First-principles data

r²SCAN+rVV10 on rescaled r²SCAN geometries predicts that neutral Va_Nb in B2 Nb1 (P6/mmm, no. 191) (Δμ_Nb = 0 relative to the pure element) (remark: not checked against measurements; the real crystal is probably full of vacancies, unlike this ideal one) has a defect formation energy of 1.49 eV.
HSE06 ΔSCF on r²SCAN geometries gives a-InZnO (In:Zn = 1:5) (defect-free, melt-quenched sample 3) (remark: such values missed their lab check; a learned potential made the glass) a change in the mean O 1s − In 3d binding energy difference relative to crystalline In₂O₃ of -0.02 eV and a change in the mean O 1s − Zn 2p binding energy difference relative to crystalline ZnO of -0.39 eV.
HSE predicts that the (La_Hf + Va_O) complex in ordered Hf₀.₅Zr₀.₅O₂ (Pc, no. 7) (polar orthorhombic phase, Hf and Zr in alternate (001) planes, charge 0, spin 1/2, on the O site with 2 Hf and 1 Zr at a mean 2.11 Å, about C1 symmetry, nucleus: O with 2 Hf at 2.12 to 2.24 Å and 2 Zr at 2.15 to 2.20 Å, 2.2 Å from the atom with the most spin) has a ¹⁷O HFC principal value A_ii (lowest in magnitude) of -8.91 MHz, an intermediate-magnitude principal value of the ¹⁷O hyperfine tensor of -9.00 MHz, a ¹⁷O principal hyperfine coupling constant (largest in magnitude) of -13.2 MHz and a core contribution to the ¹⁷O Fermi contact term of 0.80 MHz.
HSE06 ΔSCF on r²SCAN+rVV10 geometries predicts that an S atom (in C2H7NSSb; bonded to H and Sb) of the adsorbed product of the step O-Sb(NMe2)2* + H2S → O-Sb(NMe2)(SH)* + HNMe2 (earlier: Sb(NMe2)3 binds at O-H and loses NMe2 as HNMe2) on hydroxylated α-cristobalite SiO₂(101) (single silanols, 4.9 OH/nm²) (surface concentration Γ = 0.61 nm⁻²) (remark: its lab check passed, but had no case like this; the product may have lower forms; less sure, as electrons probably drifted into a level that the hole pulls down) has a S 2p3/2 core-level binding energy (CLBE, from the surface's pre-adsorption vacuum level, aligned to one measured peak) of 168.51 eV.